* Au2HgSiS3Se (No. 8): PBEsol+D3(BJ) computed E_g 0.44 eV
* LuBiH2O2S2 (Pm): r²SCAN0 computed E_g 4.01 eV
* Si4Ge3Sn (No. 25), +4.5% biaxial strain in the (010) plane: B3LYP (remark: doubtful) computed smallest direct gap 1.158 eV
* InGaPSb (No. 156): GGA-PBEsol cell volume per atom 26.9 A^3/atom